Simulation summary

Compound, System, Functional, Remark, Shortest bond length between an N atom of the adsorbate and an Ti atom of the surface [Å]
N adatom on clean Ti(0001), 0.84 adsorbates per nm², r2SCAN+rVV10, the slab's magnetism is unchecked; the slab's magnetism is probably much exaggerated, 1.89